Calculations on the 151Eu Mössbauer parameters of Eu3Si2As4 (space group No. 14) with r2SCAN+rVV10 yield an average isomer shift relative to EuF3 of -9.7 mm/s. With r²SCAN, we obtain for the 151Eu Mössbauer parameters of Eu5Si3 (space group No. 140) an average isomer shift relative to EuF3 of -6.8 mm/s. Calculations on the 151Eu Mössbauer parameters of Eu2ZnAl7 (space group No. 99) with r²SCAN yield an average isomer shift relative to EuF3 of -9.3 mm/s. With r²SCAN, we obtain for the 151Eu Mössbauer parameters of Eu3Po(SO4)4 (space group No. 6) an average isomer shift relative to EuF3 of -10.3 mm/s. Calculations on the 151Eu Mössbauer parameters of KEu2Si4O10F (space group No. 14) with r²SCAN yield an average isomer shift relative to EuF3 of -13.7 mm/s. Calculations on the 151Eu Mössbauer parameters of Eu3P3N7 (space group No. 13) with r²SCAN yield an average isomer shift relative to EuF3 of -12.4 mm/s. With r²SCAN, we obtain for the 151Eu Mössbauer spectrum of Eu3ZnNb2O9 (space group P-3m1) an average isomer shift relative to EuF3 of -13.9 mm/s. Calculations on the 151Eu Mössbauer spectrum of RbEu2I5 (space group P21/c) with r2SCAN+rVV10 yield an average isomer shift relative to EuF3 of -14.2 mm/s. With r²SCAN, we obtain for the 151Eu Mössbauer parameters of Eu5(BO3)3F (space group No. 62) an average isomer shift relative to EuF3 of -13.3 mm/s.